Task: estimate the LDA result for Zr6PtSb2 in P31m, #157.
Answer: D(E) averaged from about 0.4 eV below to about 0.4 eV above EF 0.774 states/eV per atom

Q: What does MS-PBEl give for Ca2Pd3Sn2 in R3m, #160?
A: The D(E) averaged from about 0.4 eV below to about 0.4 eV above EF is 0.489 states/eV per atom.

Q: What does r²SCAN+D4 give for a V_O⁰ center in Ag3O in P-31m, #162 (supercell of 24 atoms)?
A: The D(E) averaged from about 0.4 eV below to about 0.4 eV above EF is 0.132 states/eV per atom.

Q: What does r2SCAN give for a neutral Mo vacancy (next to 6 N) in TiMo3C2N2 in P-6m2 (32-atom cell)?
A: The D(E) averaged from about 0.4 eV below to about 0.4 eV above EF is 0.621 states/eV per atom.

Q: What does N12 give for an Ir_Pt center (4-fold site) in Ba2Pt3AuGa4 in P-4m2, #115 (1 in every 12 substituted)?
A: The D(E) averaged from about 0.4 eV below to about 0.4 eV above EF is 0.551 states/eV per atom.

Q: What does rev-vdW-DF2 give for PtCu3 in Pm-3m?
A: The D(E) averaged from about 0.4 eV below to about 0.4 eV above EF is 0.493 states/eV per atom.

Task: estimate the r2SCAN result for PdNi2Ge2Si in P4mm, #99.
Answer: D(E) averaged from about 0.4 eV below to about 0.4 eV above EF 0.425 states/eV per atom, GH 49.15 GPa, Hill Young's modulus EH 132.4 GPa, c11 189.9 GPa, c12 99.19 GPa and c13 120.8 GPa

Q: What does HSE06 give for Hf substituting for Zr in ZrGaAl2 in P4/mmm (1 in 8)?
A: The D(E) averaged from about 0.4 eV below to about 0.4 eV above EF is 0.355 states/eV per atom.

Q: What does r2SCAN give for a V_Pt⁰ center (next to 3 Ca and 6 Ge) in CaPtGe in P31m, #157 (supercell of 27 atoms)?
A: The D(E) averaged from about 0.4 eV below to about 0.4 eV above EF is 0.505 states/eV per atom.

Task: estimate the r2SCAN result for Ba3AlSn2O9 in P-3m1.
Answer: D(E) averaged from about 0.4 eV below to about 0.4 eV above EF 0.593 states/eV per atom

Q: What does PBEsol give for YAu8Al2 in C2/m, #12?
A: The D(E) averaged from about 0.4 eV below to about 0.4 eV above EF is 0.276 states/eV per atom.

Q: What does r²SCAN+rVV10 give for a Ti_Zr center (site 1 of 3) in Zr10Si7 in P-31m, #162 (1 in every 30 substituted)?
A: The D(E) averaged from about 0.4 eV below to about 0.4 eV above EF is 0.566 states/eV per atom.